Computed values

Zn3Au2Ba (C2/m, #12), compare: structure
functional: LDA against the same structure relaxed again
energy in LDA above the lower structure in its try's report: 53 meV per atom